* B22P3S4 (P-3m1): r2SCAN E_f -0.4 eV per atom
* La₄Ag₃AuTe₈ (P1): r2SCAN E_f -1.2 eV per atom
* InGaSe₃ (R3m): r2SCAN+rVV10 E_f -0.7 eV per atom
* Ca₂LaInTe₄ (I4/mmm): r2SCAN E_f -1.5 eV per atom
* Bi₂ZnTiO₆ (bismuth zinc titanate) (Pc): r2SCAN E_f -2.0 eV per atom
* YCuSi (P63/mmc): r2SCAN E_f -0.7 eV per atom
* Hf₄V₃C₃Cl₇F (P3m1): r2SCAN E_f -1.6 eV per atom
* BeAl₂C₂ (R3m): r2SCAN E_f -0.2 eV per atom
* TiNbO₄ (C2/c): r2SCAN+U E_f -3.1 eV per atom
* Ga₂GeTe (Pmn2₁): r2SCAN+rVV10 E_f -0.2 eV per atom
* InP₆N₁₁ (Cm): HSE06 E_f -0.4 eV per atom
* Na2B14P2O4N15H3 (P-1): r2SCAN+rVV10 E_f -1.4 eV per atom
* CaScAlSi₂ (Pnma): r2SCAN E_f -0.6 eV per atom
* LiAlW₇Si₁₃N₂₈ (R3): r2SCAN E_f -1.1 eV per atom
* W₂SiS₆ (P3̄m1): r2SCAN+rVV10 E_f -0.8 eV per atom
* clinopyroxene-type lithium metavanadate: r2SCAN+rVV10 E_f -2.5 eV per atom
* TaV₂O₆(PO₄) (P4/n): r2SCAN+U E_f -2.6 eV per atom
* RaCa₂Sn₃Te₃O₁₈ (P312): r2SCAN E_f -2.0 eV per atom
* Ni₂CuAs₃ (P6₃/mcm): PBEsol E_f -0.2 eV per atom
* Pb₃Sn (P6₃/m): r2SCAN+rVV10 E_f 0.1 eV per atom
* K₂Na₆PdGa (P4/nmm): r2SCAN E_f -0.1 eV per atom
* Sn2SiS4 (P21): r2SCAN+rVV10 E_f -0.6 eV per atom
* Hf₂Sb₃ (P4/nmm): r2SCAN+rVV10 E_f -0.5 eV per atom
* AgRh₃Se₈ (R3̄): r2SCAN+rVV10 E_f -0.4 eV per atom